Computed values

Calculations on the barium copper chloride BaCuCl3 [P21/c] with r2SCAN+rVV10 yield a CBM effective mass of 0.82 m0.
With r2SCAN, we obtain for Ruddlesden–Popper CaLi2O7Ta2 [Pnma] a CBM effective mass of 0.70 m0.
Calculations on PbTcF6 [C2/m] with r2SCAN yield a CBM effective mass of 45.00 m0.
With r2SCAN+U+rVV10, we obtain for the potassium lithium cobalt chloride KLiCoCl4 [P21/m] a CBM effective mass of 35.00 m0.